First-principles data

## Ta2AsP (Imm2), ordered, space group Imm2, 33% unlike pairs
MS-B86bl results
remark: doubtful: it includes the strain energy of another functional's geometry
energy difference ΔE with respect to the Imm2 arrangement having 17% dissimilar-atom pairs: -1.224 meV per atom